DFT results

crystal, symmetry, case, theory, remark, ΔE vs. the FM-initialized calculation [meV per Co atom]
TaCo5, Cmmm, no spin, GAM, doubtful: it includes the strain energy of another functional's geometry, 215.2